Simulation summary

scalar-relativistic PBE0 gives an isolated system of one neutral iron atom and one neutral indium atom (lowest state identified, atoms colliding head-on, vs. initial relative kinetic energy) (remark: not checked against measurements) a classical turning point at 1 eV of 2.002 Å, a classical turning point at 3 eV of 1.868 Å, a classical turning point at 10 eV of 1.633 Å, a classical turning point at 30 eV of 1.383 Å, a classical turning point at 100 eV of 1.098 Å and a classical turning point at 300 eV of 0.842 Å. harmonic transition-state theory on RPBE//rev-vdW-DF2 gives the dissociation of adsorbed HCHO into adsorbed HCO and H on CH-precovered Ir(111) (3.9 CH per nm²) (cell cross-section 1.03 nm^2) (remark: any barrier to entering the layer is left out; the saddle is mainly another motion than the bond's breaking) a log10 γ (reaction probability per gas-phase collision with the surface, no blocking by the layer, 300 °C) of -6.1. HSE06 on r²SCAN geometries gives an In atom (bonded to 6 O at 2.05 to 2.42 Å) in In-Ga-Zn oxide (amorphous, 5:1:6 metal atomic ratio) (melt-quench model no. 3, without defects) (remark: such values missed their lab check, which had only other elements; a learned potential made the glass) a quadrupole coupling constant C_Q of ¹¹⁵In of 262 MHz. a collision-limit estimate on ωB97M-V//PBE0-D3(BJ) predicts that the gas-phase reaction SiF(OH)3 → SiF(OH)2 + OH (remark: not checked against measurements) has an upper limit of log10 k∞ (k∞ in s⁻¹) at 200 °C of -45.2, an upper limit of log10 k∞ (k∞ in s⁻¹) at 300 °C of -34.1 and an upper limit of log10 k∞ (k∞ in s⁻¹) at 400 °C of -26.3.